First-principles data

* Sr3Pd4H12 in #229, interstitial H (H_i): DFT (r2SCAN) binding energy of one added H atom -0.65 eV, volume that one added H atom takes up 7.6 Å³, change of the cell's net moment with one H atom added 0.00 μB
* MgHf3B8 in #191, H at an interstitial site (H_i): DFT (r2SCAN) binding energy of one added H atom -1.16 eV, volume that one added H atom takes up 1.8 Å³, change of the cell's net moment with one H atom added 0.00 μB
* MgWN2 in P63/mmc, interstitial H: DFT (r2SCAN) (remark: may include the filling of a band) binding energy of one added H atom -3.21 eV
* V3Ge2Si4 in C222, interstitial H: DFT (r2SCAN) binding energy of one added H atom -0.89 eV, volume that one added H atom takes up 3.1 Å³, change of the cell's net moment with one H atom added 0.02 μB
* Y3Ni8 in #229, H at an interstitial site (H_i): DFT (r2SCAN) binding energy of one added H atom 0.73 eV, volume that one added H atom takes up -1.2 Å³, change of the cell's net moment with one H atom added -0.60 μB
* Ni16GaSi31 in R3m, interstitial H: DFT (r2SCAN) binding energy of one added H atom -0.85 eV, volume that one added H atom takes up 4.8 Å³, change of the cell's net moment with one H atom added 0.00 μB
* Sc5RhPd3Cu in #129, H at an interstitial site (H_i): DFT (r2SCAN) binding energy of one added H atom 1.03 eV, volume that one added H atom takes up 2.1 Å³, change of the cell's net moment with one H atom added -0.84 μB
* HfTaC2 in #141, H at an interstitial site (H_i): DFT (r2SCAN) binding energy of one added H atom -1.66 eV, volume that one added H atom takes up 3.1 Å³, change of the cell's net moment with one H atom added 0.00 μB
* Zr2TiVN4 in #166, H at an interstitial site (H_i): DFT (r2SCAN) binding energy of one added H atom -1.81 eV, volume that one added H atom takes up 3.7 Å³, change of the cell's net moment with one H atom added 0.16 μB
* Mg2Cu3Si-type Mn2Co3Ge, H at an interstitial site (H_i): DFT (r2SCAN) binding energy of one added H atom -0.17 eV, volume that one added H atom takes up 2.6 Å³, change of the cell's net moment with one H atom added -0.54 μB, net moment lost on adding one H atom 0.54 μB
* Sc2HfPd2Sn in #141, H at an interstitial site (H_i): DFT (r2SCAN) binding energy of one added H atom 0.81 eV, volume that one added H atom takes up 0.3 Å³, change of the cell's net moment with one H atom added 0.00 μB
* Ta2AlB6 in P6/mmm, interstitial H: DFT (r2SCAN) binding energy of one added H atom -2.32 eV, volume that one added H atom takes up 5.2 Å³, change of the cell's net moment with one H atom added 0.00 μB